Calculated properties

AuAl6Si2 (space group P-62m) by rSCAN (remark: doubtful: it includes the strain energy of another functional's geometry) => formation enthalpy -0.01 eV/atom
cubic Nb₆InSn (space group Pm-3) by r²SCAN+rVV10 => computed energy gap 0.00 eV
monoclinic Zn₄AsPN₆ (space group Cm), ε_biax = +1% in the (010) plane by DFT (r2SCAN) => softest optical mode frequency at q = 0 (negative if unstable) 125.5 cm⁻¹, average ε_∞ 5.408, static refractive index n(0) averaged over directions 2.325
orthorhombic Zr₃SeS (space group Cmcm) by DFT (r2SCAN) (remark: without LO-TO splitting) => maximum zone-center phonon frequency (no LO-TO splitting) 290 cm⁻¹